Calculated properties

| crystal | symmetry | case | theory | result |
|---|---|---|---|---|
| tetragonal Ca₂BiNbO₆ | I4/m | - | r²SCAN | electron effective mass 0.64 m_0 |
| monoclinic InVSe₄ | P2/m | [001]–[010] shear strain: +3% | PBE+D3(BJ) | average nearest-neighbor distance ⟨d_NN⟩ 2.522 Å; shortest V–neighbor distance in the first coordination shell 2.481 Å; maximum first-shell bond length around vanadium 2.501 Å |
| orthorhombic LuYGa₂O₆ | Imm2 | - | r²SCAN | computed min. direct gap 4.634 eV |
| orthorhombic Ta₃As₅ | Pmmm | at p = 12 GPa | GGA-PBE | volume 16 Å³ per atom |